Calculated properties

Formula	Method	Remark	Hirshfeld charge on Cu in the product [e]
gas-phase oxidative addition CuCp + SiH2Cl2 → Cu(SiH2Cl)CpCl	ωB97X-D3(BJ)	a species has a lower, rearranged form; the bond is only partly broken in the product	0.43